Br3 Cl1 H2 Sc2 (P3m1, no. 156) by rVV10 (remark: without LO-TO splitting) -> top optical phonon 1070 cm-1
Ir1 Pt2 (Immm, no. 71) by PBEsol (remark: without LO-TO splitting) -> top optical phonon 167 cm-1